First-principles data

At the r2SCAN+rVV10 level, EuIF (R-3m, rhombohedral) shows an E_f of -2.93 eV per atom.

At the r2SCAN+D4 level, PNH3Br3 (P-1, triclinic) shows an E_f of -0.44 eV per atom.

At the r2SCAN+U level, Mn5CCl6 (F-43m) shows an E_f of -1.00 eV per atom.

At the r2SCAN level, EuTiO3(OH) (C2/m, monoclinic) shows an E_f of -2.81 eV per atom.

According to PBE, LuPt2Cu (Fm-3m, cubic) has an E_f of -0.70 eV per atom.

According to r2SCAN, V6ReIr (Pm-3, cubic) has an E_f of -0.40 eV per atom.

At the r2SCAN level, La9Hg3N4 (P4/mmm, tetragonal) (non-spin-polarized) shows an E_f of -0.91 eV per atom.

According to r2SCAN, UAuSi (P-6m2, hexagonal) has an E_f of -0.49 eV per atom.

According to PBE, CsCrBr3 (P63/mmc, hexagonal) has an E_f of -1.13 eV per atom.

According to r2SCAN, Tl3TaS4 (I-43m, cubic) has an E_f of -0.82 eV per atom.

At the r2SCAN level, SeO2 (P42/mbc, tetragonal) shows an E_f of -0.70 eV per atom. In the lab, SeO2 (P42/mbc) shows a formation enthalpy of -225.4 kJ/mol (298 K).

According to r2SCAN+U, CoCl3 (R-3) has an E_f of -0.71 eV per atom.

According to r2SCAN, NbBeSi (P63/mmc, hexagonal) has an E_f of -0.44 eV per atom.

According to PBE, CoNiSi (P-62m, hexagonal) has an E_f of -0.44 eV per atom.

According to PBE, Pr2Co2Al (Immm, orthorhombic) has an E_f of -0.21 eV per atom.

According to r2SCAN, MnBe4P (F-43m, cubic) has an E_f of 0.04 eV per atom.

According to r2SCAN, Zr2Ir2Sn (P4/mbm, tetragonal) has an E_f of -0.83 eV per atom.

According to PBE, V2CoB2 (Cmmm, orthorhombic) has an E_f of -0.62 eV per atom.

At the r2SCAN level, TaOsBe (P-62m, hexagonal) shows an E_f of -0.18 eV per atom.

According to r2SCAN, LiMn2N2 (R-3m, rhombohedral) has an E_f of -0.56 eV per atom.

At the r2SCAN+rVV10 level, Tl2InBr3 (Cmcm, orthorhombic) shows an E_f of -0.87 eV per atom.

According to r2SCAN+rVV10, TlScSe2 (R-3m) has an E_f of -1.46 eV per atom.

According to r2SCAN+U, MnTeO3 (Pnma, orthorhombic) has an E_f of -1.55 eV per atom.

According to r2SCAN, PrHg4Cd2 (I4/mmm) has an E_f of -0.23 eV per atom.